First-principles data

At the r2SCAN+D3(BJ) level, a sheet of W2Se3Te (P2/m) (2 layers thick) shows an average nearest-neighbor distance ⟨dNN⟩ of 2.559 Å, a geometric thickness (center to center of the outermost atoms) of 10.24 Å and a mean interlayer d-spacing of 6.565 Å.